DFT results

Compound, Symmetry, Theory, Result
Pd8Se, P-62m, DFT-r2SCAN, ε2^inter(3 eV) 10; ε2^inter(5 eV) 5.6
La4SiAs2, "I-42d, No. 122", r2SCAN+rVV10, Vzz(La) -7.00 ×10²¹ V/m²; asymmetry parameter of the electric field gradient at La 0.24; magnitude of the La quadrupole coupling constant 34.9 MHz; maximum lanthanum nuclear quadrupole resonance (NQR) frequency 7.43 MHz; Vzz(Si) 1.15 ×10²¹ V/m²; asymmetry parameter of the electric field gradient at Si 0.00